Calculations on Mg on Hf's site next to Sc on Hf's site in monoclinic HfO2 (P21/c) (charge 0, spin 1/2, about C1 symmetry, nucleus: O with 1 O at 1.33 Å, 1 Sc at 2.28 Å, 1 Hf at 2.30 Å and 1 Mg at 2.44 Å, with the most spin) with r²SCAN on HSE06 geometries (remark: the sign means little, as η is near 1) yield a ¹⁷O NQCC of -14.5 MHz.